Calculated properties

Formula & Case & Theory & Remark & Result \\
\hline
N vacancy plus H close to the interface between Si$_3$N$_4$ and a polar face of GaN & a-Si$_3$N$_4$/GaN(000$\bar{1}$) N-face, interface 2, 1.4 Å into the a-Si$_3$N$_4$ & HSE06 hybrid DFT & one site in one model; a metastable level; the passivant doesn't stay bonded at the defect; this method missed its lab check & ε(+1/0) − E$_{VBM}$, GaN 1.03 eV \\
nitrogen vacancy near the SiO$_2$/GaN(1$\bar{1}$00) interface & 4.4 Å deep in GaN, measured from interface 1, 4-fold coordinated by Ga & r2SCAN meta-GGA & one site in one model; the same calculation in HSE06 missed its lab check & ε(+1/0) − E$_{VBM}$, GaN 2.28 eV \\
Al vacancy near the heterointerface of Al$_{0.5}$Ga$_{0.5}$N grown pseudomorphically on GaN(0001) & 6.0 Å into Al$_{0.5}$Ga$_{0.5}$N from interface 2, the N-polarity (000$\bar{1}$) surface of GaN adjoining Al$_{0.5}$Ga$_{0.5}$N, 4 N first neighbours & HSE06 hybrid DFT & one site in one model; the defect moves or rebonds away from this site; not converged with the cell's size; this method missed its lab check & ε(+3/0) − E$_{VBM}$, GaN 0.68 eV; E$_c$ − E(+3/0), GaN 2.53 eV; ε(+3/0) − E$_{VBM}$, Al$_{0.5}$Ga$_{0.5}$N 1.14 eV; E$_c$ − E(+3/0), Al$_{0.5}$Ga$_{0.5}$N 3.00 eV \\
Ga vacancy with added H near the interface of pseudomorphic Al$_{0.25}$Ga$_{0.75}$N on GaN(0001) & 4.2 Å into the Al0.25Ga0.75N from interface 1, the Ga face, (0001), of GaN against Al0.25Ga0.75N & TASK & one site in one model; a broken-symmetry spin state; the same calculation in HSE06 missed its lab check & ε(+1/0) − E$_{VBM}$, GaN 0.06 eV \\
oxygen vacancy near the Al$_2$O$_3$/GaN(0001) interface & a-Al$_2$O$_3$/GaN(0001) Ga-face, interface 1, 4.8 Å into the a-Al$_2$O$_3$ & TASK & one site in one model; a metastable level in HSE06; the same calculation in HSE06 missed its lab check & ε(+1/0) − E$_{VBM}$, GaN 1.34 eV \\
an N vacancy with added F near the interface of HfO2 on GaN(0001) & 1.5 Å into the GaN from interface 1, the Ga face, (0001), of GaN against HfO2 & r2SCAN meta-GGA & one site in one model; a metastable level in HSE06; includes a wider rearrangement of the stack; its depth differs with its charge; the same calculation in HSE06 missed its lab check & ε(+1/0) − E$_{VBM}$, GaN 1.69 eV \\
Ga-site vacancy with 2 H atoms added, near the interface of Al$_2$SiO$_5$ on (0001) GaN & Ga-face GaN(0001)/Al$_2$SiO$_5$, interface no. 1, 3.5 Å on the GaN side & TASK & one site in one model; includes a wider rearrangement of the stack; an unsure charge correction; the same calculation in HSE06 missed its lab check & ε(+4/+3) − E$_{VBM}$, GaN 0.26 eV; ε(+3/0) − E$_{VBM}$, GaN 0.70 eV; ε(+3/-1) − E$_{VBM}$, GaN 0.72 eV \\